Simulation summary

- LiNbO3-type lithium tantalate, sodium-for-tantalum substitution: HSE06 hybrid DFT (remark: the host's gap is unsure) trap level E<sub>t</sub> − E<sub>v</sub> (0/-4) 1.94 eV, trap depth E<sub>c</sub> − E<sub>t</sub> (0/-4) 3.49 eV
- amorphous SiO<sub>2</sub> with 4.1 OH/nm², band of the symmetric C-H stretch of CH3 bonded to C (one mode per cell) at the reacting site before the step O-H* + O-Ru(EtCp)* → (O)2Ru* + EtCpH (earlier: Ru(EtCp)(dmpd) binds at O-H and loses dmpd as Hdmpd; dmpd = 2,4-dimethylpentadienyl), lateral cell size 1.5 nm²: r2SCAN+rVV10 (remark: not checked against measurements; one small patch, and a learned potential made the glass) I<sub>IR</sub> per cell (E ⊥ surface) 5.9 km/mol
- Zn-doped polar orthorhombic ZrO<sub>2</sub> (Pca2₁) with Zn on 3.12% of cation sites and charge-compensating vacancies on 1.56% of O sites, ε = -2% (biaxial), (001) film, Zr<sub>31</sub>ZnO<sub>63</sub> SQS supercell, uniform P reversal, spacer and polar layers trading places: HSE06 on r2SCAN+rVV10 geometries (remark: not checked against measurements) barrier height for polarization switching 44.9 meV per formula unit
- gaseous Mo(PhEt)(CO), name: carbonyl(ethylbenzene)molybdenum: G0W0@ωB97X-D3(BJ)//ωB97X-D3(BJ) (remark: not checked against measurements) BE of occupied level 19 (levels counted from the highest, degeneracies grouped) 19.0 eV, BE of occupied level 20 (levels counted from the highest, degeneracies grouped) 19.7 eV, BE of occupied level 21 (levels counted from the highest, degeneracies grouped) 20.6 eV, BE of occupied level 22 (levels counted from the highest, degeneracies grouped) 23.3 eV, BE of occupied level 23 (levels counted from the highest, degeneracies grouped) 24.7 eV, BE of occupied level 24 (levels counted from the highest, degeneracies grouped) 26.4 eV
- ZrSiO<sub>4</sub> (zirconium orthosilicate) (space group #141), hydrogen at an interstitial site neighboring a lanthanum-for-zirconium substitution, charge 0, atom: O with 1 Si at 1.60 Å, 1 Zr at 2.17 Å and 1 La at 2.30 Å, 2.3 Å from the defect: PBEsol ΔSCF on r2SCAN geometries (remark: such values missed their lab check) ΔBE(O 1s) vs. defect-free bulk -0.37 eV
- corundum (aluminium oxide), copper at an interstitial site neighboring a carbon-for-oxygen substitution, charge +1, spin 1, about C1 symmetry, nucleus: Al with 5 O at 1.83 to 2.03 Å and 1 C at 2.11 Å, 2.11 Å from the atom with the most spin: PBEsol on HSE06 geometries (remark: the isotropic part lacks core polarization) isotropic ²⁷Al HFCC 44.2 MHz, ²⁷Al anisotropic hyperfine constant b (A∥ = a + 2b) 5.18 MHz
- six-coordinate site of α-AlF<sub>3</sub>(01-12), reaction Al* + 3 F* + 2 CH3CN(g) → Al vacancy + AlF3(CH3CN)2(g) at a top Al atom (originally bonded to 6 F), lateral cell area of 1.92 nm²: rev-vdW-DF2//r2SCAN+rVV10 (remark: not checked against measurements) ΔE<sub>overall</sub> per atom removed 3.09 eV
- Rh_6 cluster on the clean m-WO<sub>3</sub>(001) surface, putative global minimum, unreacted with the surface: HSE06+D3(BJ)//r2SCAN+rVV10 (remark: the same calculation in r2SCAN+rVV10 missed its lab check; the program warned about an electronic state) energy gain per atom on clustering of isolated adatoms (positive if clustering is favorable) 0.44 eV, E<sub>bind</sub> per atom, free-atom reference (positive = stable) 3.20 eV, energy to split into supported clusters of 4 and 2 atoms 2.65 eV
- Al on Ga's site near the interface of amorphous Al2O3 on β-Ga2O3(-201), at a depth of 7.0 Å inside the β-Ga<sub>2</sub>O<sub>3</sub>, measured from interface 1: TASK (remark: one site in one model; shallow levels aren't counted) stable charge across the gap of β-Ga2O3 0.00 e
- the reaction N2H4* → NH2NH* + H* on Ru(0001) precovered with 2.9 PF3 per nm², 1.02 nm² cell: harmonic transition-state theory on optB88-vdW//rev-vdW-DF2 (remark: the same calculation in rev-vdW-DF2 missed its lab check on clean surfaces' barriers) 200 °C forward rate constant, log10(k/s⁻¹) 4.4, 300 °C forward rate constant, log10(k/s⁻¹) 6.0, 400 °C forward rate constant, log10(k/s⁻¹) 7.1, base-10 logarithm of the per-site reverse rate constant in s⁻¹ at 300 °C and unit coverages 0.7
- clean Cu(110), ordered monolayer of the phosphonic acid C18H39O3P (R-PO(OH)2 → RPO3H* + ½ H2, R = octadecyl), 3.19 molecules/nm², 2 per cell: r2SCAN+rVV10 on rev-vdW-DF2 geometries (remark: this kind of calculation missed its lab check; such changes were mostly too negative; a thicker slab binds a little more weakly) WF shift vs. uncoated substrate -1.04 eV
- amorphous HfO<sub>2</sub> film on amorphous In<sub>2</sub>O<sub>3</sub>, O vacancy with 2 La in place of 2 Hf beside it (charge 0; 1.6 Å into the amorphous HfO2 from the interface; nearest its centre are La at 1.7 Å, La at 1.7 Å and O at 2.0 Å) in a stack: PBEsol on HSE06 geometries (remark: atoms' shifts narrowly missed their lab check; one small model of the interface; includes a wider rearrangement of the stack) change in initial-state O 1s binding energy caused by the defect at one atom 2.0 Å from its centre -0.45 eV, change in initial-state O 1s binding energy caused by the defect at one atom 2.2 Å from its centre 0.15 eV, change in initial-state O 1s binding energy caused by the defect at one atom 2.7 Å from its centre -0.06 eV, change in initial-state O 1s binding energy caused by the defect at one atom 2.9 Å from its centre -0.14 eV, change in initial-state O 1s binding energy caused by the defect at one atom 3.0 Å from its centre 0.23 eV, change in initial-state O 1s binding energy caused by the defect at one atom 3.1 Å from its centre 0.72 eV